Simulation summary

According to HSE06, SrCaMnRuO6 (P21) has a largest magnitude of the magnetisation integrated over one Mn-centred atomic sphere of 3.23 μ_B, a largest magnitude of the magnetisation integrated over one Ru-centred atomic sphere of 1.54 μ_B and a largest magnitude of the magnetisation integrated over one O-centred atomic sphere of 0.12 μ_B.
At the r²SCAN level, Y₆Au₅ (#71) shows a PDOS(EF) of yttrium 4d orbitals per eV per atom of Y of 0.80 and a PDOS(EF) of gold 5d orbitals per eV per atom of Au of 0.088.